DFT results

| compound | system | theory | d(Ni–O_ligand) [Å] | shortest Ni–OH2 bond length [Å] | Ni–H2O bond length (max) [Å] |
|---|---|---|---|---|---|
| aqueous [Ni(NO2)(H2O)4]⁺ | distorted octahedral, triplet, ligand bound by 2 O; ligand, in any protonation state: nitrite | B3LYP-D4/C-PCM with no outer waters | 2.136 | 2.065 | 2.081 |